| Crystal | Space group | Case | measured | Method | Remark | Result |
|---|---|---|---|---|---|---|
| silicon-I | - | Re interstitial (Reᵢ), lowest-energy configuration for each charge state | Si (Fd-3m): defect level below the conduction band = 0.07 eV (for Re, acceptor, probably interstitial) | HSE06 | - | ε(−1/0) − Ev 1.08 eV; pressure coefficient of the (0/-1) transition level relative to the valence band maximum -12 meV/GPa; pressure coefficient of the (0/-1) transition level relative to the conduction band, as depth below the CBM -6 meV/GPa |
| SiO₂-covered Si(110) | - | Si atom (bonded to 3 Si at 2.34 to 2.39 Å; 2.1 Å from the defect's centre; 6.7 Å into the Si from the interface) at a Si vacancy (charge -1; spin moment 1 μB; 6.7 Å into the Si from the interface) in a stack | - | PBEsol ΔSCF on HSE06 geometries | atoms' shifts narrowly missed their lab check; one small model of the interface; the frozen core made Si's shifts 12% too large in test molecules; not converged with the cell's size | initial-state contribution to the Si 2p core-level shift relative to the mean line position inside the defect-free Si -0.64 eV |
| gaseous InF2(NH2)⁻ | - | doublet, anion of: amidodifluoroindium | - | ωB97X-D3(BJ) | - | Hirshfeld charge on In 0.30 e; Hirshfeld charge per F atom -0.47 e; Hirshfeld fragment charge of the amide (NH2) ligand -0.36 e; integrated spin density on the In atom (Hirshfeld partitioning) 0.76; unpaired spin population on each fluorine from Hirshfeld analysis 0.06; Hirshfeld spin density on the amido ligand 0.12 |
| SiH₂SiH₂(ads) → 2 SiH₂(ads) on NiSi₂(111) with Si termination | - | - | - | rev-vdW-DF2 | this method missed its lab check | forward activation barrier from the adsorbed reactant 1.05 eV |
| cubic OsAl | Pm3̄m, #221 | C trapped at a vacancy of Os | - | r2SCAN+rVV10 on rescaled r2SCAN geometries | not checked against measurements | log10 of the vacancy concentration per host atom required to trap 50% of the C at 100 °C -4.2; log10 of the vacancy concentration per host atom required to trap 50% of the C at 400 °C -2.7; log10 of the vacancy concentration per host atom required to trap 50% of the C at 800 °C -2.0 |
| clean Ru(0001) | - | reaction RuCp2 → C10H9Ru* + H* (by C-H scission; RuCp2 = bis(cyclopentadienyl)ruthenium) at a full inhibitor layer of bis(dimethylamino)dimethylsilane (bound by SiMe2(NMe2)2 → SiC6H17N2* + ½ H2; 1.9 per nm²), 1.57 nm² periodic slab model | - | r2SCAN+rVV10 | not checked against measurements; the inhibitors move aside, over an unknown barrier | ΔE, separated reactants → adsorbed products -0.12 eV |
| AlN(0001) with 75% of the top-layer Al atoms terminated by OH and 25% by H₂O | - | etch step *Al + *OH + HF(g) + NH3(g) → *Al-F + H2O(g) + NH3(g) (HF turning OH into H2O, with NH3 as the proton's relay), lateral cell size: 1.00 nm² | - | rev-vdW-DF2//r2SCAN+rVV10 | not checked against measurements; other bonds change too; the polar slab has an unscreened field; the surface is metastable, as it has a lower form | overall reaction energy (isolated reactants to isolated products) -0.25 eV; ΔE_rxn from isolated reactants to adsorbed products (before desorption) -1.51 eV |
| the reaction H2* + Cl* → HCl* + H* on Al-terminated θ-CuAl2(001) | - | - | - | RPBE//rev-vdW-DF2 | not checked against measurements | surface reaction energy ΔE, each adsorbate in its own cell 1.28 eV |
| acac ligand loss from Al(acac)* to give Al* + acac* on Rh(111) | - | acac: acetylacetonate | - | rev-vdW-DF2 | - | r(Al···O) of the scissile bond in the transition structure 2.69 Å; transition-state imaginary-mode wavenumber with immobile slab atoms, sign dropped 117 cm^-1; net adsorbate charge at the transition state from Bader analysis 0.35 e; ZPVE correction to the forward barrier height -0.09 eV |
| Sc-substituted wurtzite GaN (37.5% cation-site substitution) | - | 0 GPa, one Ga₃₀Sc₁₈N₄₈ quasirandom supercell, spatially uniform +P to −P switching through P6_3/mmc | - | HSE06 on r2SCAN+rVV10 geometries | not checked against measurements | switching barrier Eb 176.1 meV per formula unit |
| loss of H⁺ from [WO₂(C₂O₄)(OH)(H₂O)]⁻ to give [WO₂(C₂O₄)(OH)₂]²⁻ in aqueous solution | - | ligand, in any protonation state: oxalate | - | PBE0-D3(BJ)/SMD//B3LYP-D4 with no outer waters and a literature proton hydration energy | the same calculation in ωB97M-V/SMD missed its lab check; the method's mean absolute error on like measurements is 4.1 log units | acid dissociation exponent at 25 °C 5.7 |
| the gas-phase dissociative electron attachment e⁻ + CH2Ph → Ph⁻ + CH2 | - | parent molecule: benzyl radical | - | r2SCAN-D4//ωB97X-D3(BJ) | not checked against measurements | thermochemical threshold at 0 K 4.21 eV |